Calculations on NiF$_{3}$ (space group R$\bar{3}$) with MS0 (remark: doubtful: it includes the strain energy of another functional's geometry) yield a formation energy of -1.85 eV/atom.
Calculations on ordered Sr$_{0.2}$Ca$_{0.8}$S (space group C2/m) with DFT-HSE06 yield a formation energy of -2.32 eV/atom.
Calculations on TiFeAs (space group P$\bar{6}$2m) with MACE-MPA-0 (machine-learned potential) yield a formation energy of -0.69 eV/atom.
With PET-OMat-S (machine-learned potential), we obtain for CsCrVCl$_{6}$ (space group P312) a formation energy of -1.56 eV/atom.
Calculations on MgLaYAg (space group P4mm) with DFT-r2SCAN yield a formation energy of -0.21 eV/atom.
With TPSS, we obtain for CsKCd2P2 (space group P-3m1) (remark: doubtful: it includes the strain energy of another functional's geometry) a formation energy of -0.33 eV/atom.
With rVV10, we obtain for a sheet of ZrBrCl (space group P2$_{1}$/m) (1 layer) a formation energy of -1.61 eV/atom.
With BEEF-vdW, we obtain for Ru$_{3}$Co$_{2}$Ni$_{2}$ (space group Cm) (remark: doubtful: it includes the strain energy of another functional's geometry) a formation energy of 0.18 eV/atom.
Calculations on Sn$_{3}$Cd$_{2}$S$_{5}$ (space group C2/m) with DFT-HSE06 yield a formation energy of -0.42 eV/atom.
Calculations on SnWMoSe3S3 (space group Cm) with DFT (LDA) (remark: doubtful: it includes the strain energy of another functional's geometry) yield a formation energy of -0.51 eV/atom.
With DFT-HSE06, we obtain for hexagonal Cu$_{3}$P a formation energy of -0.12 eV/atom. Experiment gives Cu3P (P63cm) a formation enthalpy of -129 kJ/mol, or -0.3342 eV/atom (298 K, relative to white phosphorus).
With r2SCAN+rVV10, we obtain for In$_{2}$Sb$_{2}$Ga$_{2}$Te$_{9}$ (space group C2/m) (remark: doubtful: it includes the strain energy of another functional's geometry) a formation energy of -0.26 eV/atom.
With DFT-r2SCAN, we obtain for RbInSeS (space group P2/m) a formation energy of -1.05 eV/atom.
With vdW-DF3-opt1, we obtain for GeBi2Te4 (space group I-4m2) a formation energy of -0.05 eV/atom. In experiments on GeBi2Te4 (R-3m), the formation enthalpy is -114 kJ/mol.
With r2SCAN+D3(BJ), we obtain for Sc$_{3}$Pd$_{2}$Cu (space group P4/mmm) a formation energy of -0.72 eV/atom.
With DFT (LDA), we obtain for Y$_{2}$Ni$_{4}$GeAs$_{3}$ (space group P$\bar{4}$m2) (remark: doubtful: it includes the strain energy of another functional's geometry) a formation energy of -0.88 eV/atom.
With PET-MAD-S 1.6 (machine-learned potential), we obtain for Zn2SnS4 (space group P-42m) a formation energy of -0.76 eV/atom.
With DFT-PBEsol, we obtain for CuTi$_{2}$Si$_{2}$ (space group C2/m) a formation energy of -0.66 eV/atom.
With DFT-PBEsol, we obtain for La$_{2}$Pd$_{2}$Au$_{3}$ (space group C2/m) a formation energy of -0.76 eV/atom.
Calculations on ordered In$_{0.8}$Ga$_{0.2}$As (space group I4/m) with DFT-PBEsol yield a formation energy of -0.05 eV/atom.
With MS-PBEl, we obtain for HfZrTi$_{2}$Se$_{8}$ (space group C2/m) (remark: doubtful: it includes the strain energy of another functional's geometry) a formation energy of -1.22 eV/atom.
Calculations on TiNbO4 (space group Pmma) with DFT-HSE06 (remark: doubtful: it includes the strain energy of another functional's geometry) yield a formation energy of -2.82 eV/atom.
With DFT-r2SCAN, we obtain for PdHg (space group P2$_{1}$3) a formation energy of -0.16 eV/atom. Experiment gives PdHg (P4/mmm) a formation enthalpy of -11.3 kcal/mol.
Calculations on Co$_{3}$RhAs$_{4}$P$_{4}$ (space group P1) with WC (remark: doubtful: it includes the strain energy of another functional's geometry) yield a formation energy of -0.53 eV/atom.
With BLYP, we obtain for Cu$_{2}$GeSSe$_{2}$ (space group Cmc2$_{1}$) (remark: doubtful: it includes the strain energy of another functional's geometry) a formation energy of -0.17 eV/atom.
With DFT-HSE06, we obtain for TiMo$_{2}$Al (space group F$\bar{4}$3m) (remark: doubtful: it includes the strain energy of another functional's geometry) a formation energy of -0.21 eV/atom.
With DFT-r2SCAN, we obtain for Cu$_{4}$ZnHgGe$_{2}$Se$_{6}$Te$_{2}$ (space group Amm2) a formation energy of -0.29 eV/atom.
With vdW-DF-cx, we obtain for Cu2BiSbS2F4 (space group Amm2) (remark: doubtful: it relaxed to a cell whose proportions differ from the given one's by over 8%) a formation energy of -1.36 eV/atom.
With DFT-HSE06, we obtain for Y$_{3}$PdAg$_{2}$ (space group P4/mmm) (remark: doubtful: it includes the strain energy of another functional's geometry) a formation energy of -0.57 eV/atom.
Calculations on a sheet of Cr$_{2}$PdTe$_{6}$ (space group P$\bar{3}$1m) (1 layer) with r2SCAN+rVV10 yield a formation energy of -0.24 eV/atom.
With PET-OMAD-S (machine-learned potential), we obtain for In$_{2}$Al$_{5}$GaP$_{6}$Sb$_{2}$ (space group Cm) a formation energy of -0.29 eV/atom.
Calculations on Ni$_{9}$Ga$_{3}$B$_{2}$C (space group P$\bar{3}$m1) with DFT-PBEsol yield a formation energy of -0.20 eV/atom.